First-principles data

- hexafluoroacetylacetone (enol) adsorbed on Si(111), with one Cl on each top Si atom, undissociated, 0.87 molecules/nm²: ωB97M-V//r2SCAN+rVV10 (remark: not checked against measurements) adsorption energy (negative if bound) -0.45 eV
- MoCl4 adsorbed on Mo(321) precovered with 12.6 NH per nm², 1.11 nm² cell: r2SCAN+rVV10//rev-vdW-DF2 (remark: the same calculation in rev-vdW-DF2 missed its lab check on clean surfaces; it may split as it lands) adsorption energy (negative if bound) -5.06 eV
- bromine atom adsorbed on Al/Sc-terminated Al$_3$Sc (111) with a prior Br coverage of 8.6 per nm², A = 1.16 nm²: RPBE//rev-vdW-DF2 (remark: the same calculation in rev-vdW-DF2 missed its lab check on clean surfaces) adsorption energy (negative if bound) -1.18 eV, change in adsorption energy from the clean surface (positive if weaker) 1.85 eV
- B2H6 adsorbed on amorphous HfO2 with 6.7 F per nm², coverage 0.84 per nm², intact: HSE06-D3//r2SCAN+rVV10 (remark: not checked against measurements; one small patch, and a learned potential made the glass; the surface is metastable, as it has a lower form) adsorption energy (negative if bound) -0.60 eV
- NH$_3$ adsorbed on the NH-precovered (6.4 nm⁻²), Al/Ni-terminated NiAl(110) surface, A = 0.94 nm²: RPBE//rev-vdW-DF2 (remark: the same calculation in rev-vdW-DF2 missed its lab check on clean surfaces; the surface itself rearranges) adsorption energy (negative if bound) -0.22 eV, change in adsorption energy from the clean surface (positive if weaker) 0.26 eV
- CH$_3$CH$_2$CH$_2$CH$_3$ adsorbed on the Rh (100) facet: RPBE//rev-vdW-DF2 (remark: the same calculation in rev-vdW-DF2 missed its lab check) adsorption energy (negative if bound) 0.34 eV, formation energy (against CH4(g) and H2(g)) 2.72 eV
- SiH$_3$N(CH$_3$)$_2$/C54-TiSi$_2$(111) (Si termination, C$_6$H$_6$ precoverage 1.7 nm⁻²), A = 1.82 nm²: optB88-vdW//rev-vdW-DF2 (remark: the same calculation in rev-vdW-DF2 missed its lab check on clean surfaces) adsorption energy (negative if bound) -1.03 eV
- CH3 adsorbed on Ir(111) precovered with 2.5 Me-amd per nm², 1.61 nm² cell, Me-amd: N,N'-dimethylacetamidinate: optB88-vdW//rev-vdW-DF2 (remark: the same calculation in rev-vdW-DF2 missed its lab check on clean surfaces) adsorption energy (negative if bound) -2.20 eV